First-principles data

Within rev-vdW-DF2, Sn substituting for Sc in Ge2Sc2Te5 [P-3m1] (1 in 8) is found to have a substitutional energy of 2.46 eV.

A Sb dopant on a Ti site in orthorhombic lithium orthotitanate [Cmcm] (1/4 substitution) was studied in DFT (PBE), where its total spin magnetic moment of the cell equals 1 μ_B and its maximum local spin moment equals 0.201 μ_B.

Within MACE-MPA-0 (machine-learned potential), the monoclinic ordered TiGe0.5Si1.5 (1 0 0) surface [C2] (6.4 Å slab) is found to have a surface formation energy of 1.67 J m⁻².

the monoclinic AlBNP (0 1 0) surface [Cm] (4.6 Å slab) was studied in DFT (PBEsol), where its near-Fermi-level density of states (DOS, window half-width ≈ 0.2 eV) equals 0.298 states/eV per atom.

Within DFT (PBE), monoclinic ordered Hf0.5Ti0.5S2 [Pc] is found to have a theoretical Eg of 0.57 eV.

A neutral Sn vacancy defect (site 1 of 2) in orthorhombic AuSn2 [Pbca] (24-atom simulation cell, Sn-rich chemical potentials) was studied in PW91 (remark: doubtful: it includes the strain energy of another functional's geometry), where its E_f equals 0.60 eV.

the α-copper indium diselenide (1 1 0) surface (6.1 Å slab) was studied in PET-OMAD-S (machine-learned potential), where its surface formation energy equals 0.35 J m⁻².

Within DFT (LDA), a two-dimensional (2D) nanosheet of hexagonal MoSTe [P63mc] (1 monolayer) is found to have a cleavage energy Ecl of 0.41 J m⁻².